First-principles data

With HSE06 hybrid DFT, we obtain for Hg2C (space group Fm-3m) an average volume per atom of 17.8 Å3/atom. Calculations on trigonal ZrSnPtSe6 (space group P3m1) (+2% biaxial strain in the (0001) plane) with DFT-LDA yield an average volume per atom of 23.0 Å3/atom.